DFT results

In-Ga-Zn oxide (amorphous, 5:1:3 metal atomic ratio), Zn atom (bonded to 4 O; 3.07 Å from the defect) at an O vacancy (charge 0; the missing O was bonded to 2 In and 2 Zn; nearest metals In at 1.4 Å, Zn at 1.8 Å, Zn at 2.6 Å, In at 2.6 Å and Zn at 3.1 Å) by r²SCAN (remark: such values missed their lab check; a learned potential made the glass) => quadrupole coupling C_Q of ⁶⁷Zn 16.7 MHz, field-gradient asymmetry η 0.59
clean Co(0001), reaction Ru(EtCp)2 → C14H17Ru* + H* (by C-H scission; Ru(EtCp)2 = bis(ethylcyclopentadienyl)ruthenium) at a full inhibitor layer of butanal (bound by butanal → C4H7O* + ½ H2; 6.1 per nm²), less one molecule per cell,, 1.47 nm² supercell, gas pressure 10 Pa by transition-state theory on r²SCAN+rVV10 (remark: not checked against measurements; assumes that the H is carried off; the reference layer relaxed to a lower form; with estimated vibrations) => log10 of the net rate per site in s⁻¹, ignoring competing reactions (150 °C) -11.7, log10 of the net rate per site in s⁻¹, ignoring competing reactions (250 °C) -9.7, log10 of the net rate per site in s⁻¹, ignoring competing reactions (350 °C) -8.3
splitting of CCHCHCCHC* into CCHCHC* and CHC* on the C54-TiSi2(111) surface with silicon as the outermost layer by rev-vdW-DF2 (remark: this method missed its lab check; the surface itself rearranges) => activation barrier from the adsorbed reactant 1.95 eV
beta-trisilicon tetranitride, Al replacing Si next to C replacing Si, charge 0, spin 1/2, about C1 symmetry, nucleus: N with 2 Si at 1.71 Å and 1 Al at 1.84 Å, 2.71 Å from the atom with the most spin by r²SCAN on HSE06 geometries (remark: in a test radical the isotropic part was over 25% off the all-electron value) => isotropic ¹⁴N hyperfine coupling a 14.9 MHz, axial ¹⁴N hyperfine coupling b (A∥ = a + 2b) 7.65 MHz
a-HfO2 (6.7 OH/nm²), inhibitor layer of benzenethiol (bound by PhSH + OH* → C6H5S* + H2O), A = 1.19 nm² per cell by optB88-vdW//r²SCAN+rVV10 (remark: r2SCAN+rVV10 missed its lab check on layers' densities and losses; one patch of a glass that a learned potential made) => reaction energy per added molecule (from 0 to 0.8 per nm²) -0.30 eV, reaction energy per added molecule (from 0.8 to 1.7 per nm²) -0.14 eV, reaction energy per added molecule (from 1.7 to 2.5 per nm²) -0.19 eV, reaction energy per added molecule (from 2.5 to 3.3 per nm²) -0.10 eV
gas-phase dissociative electron attachment e⁻ + BCl2(NEt2) → BCl(NEt2) + Cl⁻ by r²SCAN-D4//ωB97X-D3(BJ) (remark: not checked against measurements) => thermochemical threshold energy at 0 K 1.45 eV
reaction TiCpNCl* → TiCpN* + Cl* on N/Ti-terminated TiN(100) by optB88-vdW//rev-vdW-DF2 (remark: this method puts whole depositions too far uphill) => reaction energy (each species adsorbed separately) 0.88 eV
intrinsic stacking fault (ISF) on the (111) plane of random zincblende Cd0.5Mg0.5Te, without solute segregation by PBEsol on r²SCAN geometries (remark: the same calculation in r2SCAN missed its lab check) => fault energy 3.1 mJ/m²
rhombohedral yttrium rhodium germanide (Y2Rh3Ge) [#166] by r²SCAN+SOC + Boltzmann transport (remark: the same calculation in r2SCAN missed its lab check) => phonon-limited resistivity at 295 K (along a) 41.4 μΩ cm, phonon-limited resistivity at 295 K (along c) 16.6 μΩ cm, phonon-limited resistivity at 295 K (averaged over directions) 27.6 μΩ cm
gaseous Sb(OMe)⁺, doublet, cation of: methoxoantimony by ωB97X-D3(BJ) => Sb-O distance 1.857 Å
palladium solute at the Σ5 (210)[001] coincidence-site-lattice symmetric tilt boundary in bcc molybdenum, solute replacing Mo at the GB plane, 0.89 nm² of boundary per solute atom by r²SCAN (remark: this method missed its lab check) => segregation energy from a substitutional site in bulk Mo (negative if bound) -1.00 eV
gas-phase electron-impact dissociative ionization SeO2F2 + e⁻ → F⁺ + SeO2F + 2e⁻ by ωB97M-V//ωB97X-D3(BJ) (remark: not checked against measurements) => thermochemical threshold energy at 0 K 20.78 eV
W(CO)6 adsorbed on 4H-SiC(0001) with monolayer OH termination of the top Si atoms, non-dissociative adsorption, θ = 1.02 nm⁻² by ωB97M-V//r²SCAN+rVV10 (remark: not checked against measurements; an idealized termination) => adsorption energy (negative if bound) -0.45 eV
amorphous ternary oxide containing gallium and zinc in a mole ratio of 2 to 1, O vacancy (charge +1; the missing O was bonded to 3 Ga; nearest metals Ga at 1.5 Å, Ga at 2.2 Å, Ga at 2.6 Å, Zn at 3.3 Å and Ga at 3.3 Å) by HSE06 on r²SCAN geometries (remark: not checked against measurements; a learned potential made the glass; this form is never the stable one in HSE06) => standard deviation of the whole ESR pattern from In, Ga and H hyperfine splittings 71.9 mT, standard deviation of the whole ESR pattern from In, Ga and H hyperfine splittings (without the nucleus that adds most) 35.0 mT, participation ratio of the spin (as a share of a cell of about 170 atoms) 0.043
amorphous In-Ga-Zn oxide (In:Ga:Zn = 5:1:6), O atom (bonded to 2 In and 2 Zn at 1.92 to 2.25 Å), defect-free, quenched sample 1 by r²SCAN with semicore states (remark: such values missed their lab check; a learned potential made the glass; the sign means little, as η is near 1) => quadrupole coupling C_Q of ¹⁷O -1.86 MHz
isolated slab with 8 metal-atom layers built from bulk ferroelectric Pca21 Hf0.5Zr0.5O2 in the (111) orientation, polar c axis, layer-by-layer Hf/Zr ordering, coverage of 4 H2O on each face with 1 H⁺ relocated from the positive to the negative face, both per 45 Å² by r²SCAN+rVV10 (remark: not checked against measurements) => change from the bulk in the spacing between cation layers 1 and 2 (counted from the polarization's positive face) -0.6 %, change from the bulk in the spacing between cation layers 2 and 3 (counted from the polarization's positive face) -0.3 %, change from the bulk in the spacing between cation layers 3 and 4 (counted from the polarization's positive face) -0.1 %, change from the bulk in the spacing between cation layers 4 and 5 (counted from the polarization's positive face) 0.0 %, change from the bulk in the spacing between cation layers 5 and 6 (counted from the polarization's positive face) 0.1 %, change from the bulk in the spacing between cation layers 6 and 7 (counted from the polarization's positive face) 0.0 %
the reaction Ir(acac)(CO)2* + H* → Ir(CO)2* + Hacac* on Ir(111), Hacac: acetylacetone (enol), acac: acetylacetonate by RPBE//rev-vdW-DF2 (remark: the saddle is only one stage's, and another may be higher; DFT didn't follow the whole path; the saddle is mainly another motion than the bond's breaking) => activation barrier from the separately adsorbed reactants 1.98 eV
the gas-phase dissociation GeMeI⁻ → GeI + CH3⁻ by ωB97M-V//ωB97X-D3(BJ) (remark: not checked against measurements) => dissociation energy at 0 K 3.84 eV
In-Ga-Zn oxide (amorphous, 1:1:4 metal atomic ratio), Zn atom (bonded to 4 O; 3.25 Å from the defect) at interstitial H (charge +1; as a hydroxyl; nearest metals Zn at 2.5 Å, Zn at 2.5 Å, Zn at 2.6 Å, Zn at 2.7 Å and Ga at 3.2 Å) by HSE06 on r²SCAN geometries (remark: such values missed their lab check; a learned potential made the glass) => quadrupole coupling C_Q of ⁶⁷Zn 18.1 MHz
Si in place of Zr at the 180° domain wall on (010) in polar orthorhombic (Pca21) ZrO2, with the tetragonal pattern reversed and the polar layers in register, which is locally Pbca, charge 0, defect at (0, 0, 0) of the non-polar parent's cell, one defect per 54 Å² of wall, wall moving with oxygen crossing the cation plane by PBEsol on r²SCAN+rVV10 geometries (remark: not checked against measurements) => barrier for the wall to step through the defect (easier direction) 0.271 eV, barrier for the wall to step through the defect (harder direction) 0.668 eV, highest overall climb for the wall to pass the defect (easier direction) 1.088 eV, highest overall climb for the wall to pass the defect (harder direction) 1.101 eV, barrier for the same area of wall without the defect 0.650 eV
Ru(0001), with a full layer of H in fcc hollows, surface Ru atom (bonded to 3 H and 9 Ru; level with the surface's top heavy atom; one of 16 alike) by r²SCAN ΔSCF on r²SCAN+rVV10 geometries => core-level Ru 3d5/2 binding energy (from the Fermi level, calibrated to one measured line) 279.77 eV, core-level Ru 3d5/2 binding-energy shift (relative to the substrate's own line) -0.22 eV, initial-state part of the Ru 3d5/2 shift (relative to the substrate's own line) -0.17 eV, final-state (screening) part of the Ru 3d5/2 shift (relative to the substrate's own line) -0.05 eV
tBuOH adsorbed on bare W(110), non-dissociative adsorption, θ = 0.88 nm⁻² by rev-vdW-DF2 => shortest bond from adsorbate O to surface W 2.23 Å
reaction Al(C2H5)2(EtCp)* → Al(C2H5)2* + (EtCp)* on Al/Ir-terminated IrAl(110) by harmonic transition-state theory on optB88-vdW//rev-vdW-DF2 (remark: the same calculation in rev-vdW-DF2 missed its lab check on barriers) => log10 of the forward rate constant in s⁻¹ (200 °C) 6.5, log10 of the forward rate constant in s⁻¹ (300 °C) 7.8, log10 of the forward rate constant in s⁻¹ (400 °C) 8.6, log10 of the backward rate constant in s⁻¹ (300 °C, per site at unit coverages) 6.8, log10 of the reaction probability per collision from the gas (300 °C) 0.0
a-Ta2O5 (4.7 OH/nm²), reaction C3H9OSi* + H2 → C3H10OSi + H* at a full inhibitor layer of (dimethylamino)trimethylsilane (bound by SiMe3(NMe2) + H* → SiC3H9* + C2H7N; 3.9 per nm²), 1.27 nm² supercell, gas pressure 10 Pa by transition-state theory on r²SCAN+rVV10 (remark: this method missed its lab check on layers' densities and losses; one patch of a glass that a learned potential made; the loss may only thin the layer; the slab has a lower form) => log10 of the net rate per site in s⁻¹, ignoring competing reactions (150 °C) -17.3, log10 of the net rate per site in s⁻¹, ignoring competing reactions (250 °C) -13.1, log10 of the net rate per site in s⁻¹, ignoring competing reactions (350 °C) -10.6, log10 of the net rate per site in s⁻¹, ignoring competing reactions (450 °C) -8.7
the reaction TiCl3* → TiCl2* + Cl* on Al-terminated γ-TiAl(110) by rev-vdW-DF2 (remark: this method puts whole depositions too far uphill) => reaction energy (each species adsorbed separately) 0.34 eV
α-cristobalite SiO2(101) surface with 4.9 single silanol groups per nm², band of the umbrella of CH3 bonded to Si (one mode per cell) at the reacting site after the step O-H* + SiMe2(NMe2)2 → O-SiMe(NMe2)2* + CH4, in-plane cell area of 1.6 nm² by PBEsol (remark: such values missed their lab check in r2SCAN+rVV10; the product may have lower forms) => harmonic wavenumber 1223 cm-1
the gas-phase dissociative ionization e⁻ + VOBr → VBr⁺ + O + 2 e⁻ by PBE0-D3(BJ)//ωB97X-D3(BJ) (remark: not checked against measurements) => thermochemical threshold energy at 0 K 13.64 eV
the aqueous equilibrium [Ti(OH)4(H2O)2] + H4SiO4 ⇌ [Ti(H3SiO4)(OH)3(H2O)2] + H2O, ligand, in any protonation state: silicate by r²SCAN-D4/SMD//B3LYP-D4 with no outer waters (remark: not checked against measurements, and ωB97M-V/SMD's mean absolute error on binding constants is 8.1 log units) => log10 of the equilibrium constant at 25 °C 4.0
bare Si(100) in the p(2×2) buckled-dimer reconstruction, N atom (bonded to H and 2 C, and to Si of the surface) of intact adsorbed HNMe2, adsorption density 0.85 nm⁻² by HSE06 ΔSCF on r²SCAN+rVV10 geometries => core-level N 1s binding energy (from the vacuum level of the adsorbate-free surface, calibrated to one measured line) 406.38 eV
clean Cu(111), surface Cu atom (bonded to 9 Cu, and to S of the adsorbate; 0.1 Å above the adsorbate-free surface's top heavy atom; one of 2 alike) beside the adsorbed product of the step EtSH → SEt* + H* (EtSH dissociates at a bond to H), adsorption density 1.14 nm⁻² by r²SCAN on r²SCAN+rVV10 geometries (remark: the product may have lower forms) => Bader charge of Cu (ground state) 0.11 e, Bader charge of Cu (with the core hole, counting its charge) 0.61 e
otherwise unpassivated Ge(001)-(2×1), reaction Cl* + H* → HCl(g) (recombinative desorption) at neighbouring atoms of two dimers in one row (Ge-Cl and Ge-H), A = 2.56 nm² per surface cell by RPBE//r²SCAN+rVV10 (remark: r2SCAN+rVV10 missed its lab check on barriers) => activation barrier 1.20 eV, reverse barrier (from the adsorbed products) 0.06 eV, overall barrier (largest rise from any state to a later one, desorption included) 1.20 eV
[Ir(NH3)3(H2O)3]⁴⁺ ion in water, S = 1/2 state in an octahedral environment by B3LYP-D4/C-PCM with no outer waters => highest harmonic wavenumber 3741 cm-1